| crystal | case | theory | remark | ETS relative to the gas-phase reactant [eV] |
|---|---|---|---|---|
| dissociation of adsorbed SiCl₄ into SiCl₃* and Cl* on Ni-terminated δ-Ni₂Si(100) (lattice parameters b < a < c) bearing 7.6 O atoms per nm² | supercell area of 1.05 nm² | rev-vdW-DF2 | this method missed its lab check on clean surfaces' barriers; the layer has a lower arrangement that the search missed; the surface itself rearranges; counts from the reactant's rearranged layer; may include a further rebuilding of the surface; any barrier to entering the layer is left out | -0.04 |
| dissociation of adsorbed Mo(C₆H₆)₂ into adsorbed Mo(C₆H₆) and C₆H₆ on the Si-terminated (112) surface of tetragonal MoSi₂ carrying 4.8 CH₃ per nm² | supercell area of 1.65 nm² | RPBE//rev-vdW-DF2 | the barrier may be too high, as the path starts above the reactants' lowest state; the layer rearranges into a higher form than its reference, and a lower one may exist; the path may rise further; only an estimate, as no saddle converged | 2.48 |
| dissociation step *Al(CH₃)₃ → *Al(CH₃)₂ + *CH₃ on Cl/Mo(110) with 5.3 Cl atoms per nm² already on the surface | supercell area of 1.12 nm² | r2SCAN+rVV10//rev-vdW-DF2 | the same calculation in rev-vdW-DF2 missed its lab check on clean surfaces' barriers; the layer rearranges into a higher form than its reference, and a lower one may exist | -1.17 |
| HCHO* → HCO* + H* on Ru(0001) precovered with 9.8 CO/nm² | supercell area of 1.02 nm² | r2SCAN+rVV10//rev-vdW-DF2 | the same calculation in rev-vdW-DF2 missed its lab check on clean surfaces' barriers; any barrier to entering the layer is left out | -0.96 |